Simulation summary

formula; case; functional; mean Cu-Cl bond length between added atoms and the substrate [Å]
chlorine adsorption system on fcc copper (110) with one adsorbed atom per cell; 108 Å² surface cell; r²SCAN; 2.25